PET-OMAD-S (machine-learned potential) gives In$_{5}$As$_{4}$Sb (I$\bar{4}$m2) a G$_{VRH}$ of 23.22 GPa, a Hill-averaged Young's modulus of 60.18 GPa, a C11 of 85.16 GPa, a C12 of 22.68 GPa, a C13 of 39.62 GPa and a C33 of 68.64 GPa.

PBEsol predicts that Sn$_{3}$Si$_{2}$Ge (Imm2) (-1.5% biaxial strain in the (001) plane, other dimensions held) has a computed minimum direct energy gap of 0.427 eV.

HSE06 gives TiTa$_{2}$Si$_{2}$C$_{5}$ (P3m1) a mean atomic volume of 12.3 A^3/atom.

PBEsol predicts that Zr$_{2}$Sc$_{8}$CdMg (I4/mmm) (-0.8% biaxial strain in the (110) plane) (remark: without LO-TO splitting) has a top zone-centre optical mode of 264 cm^-1.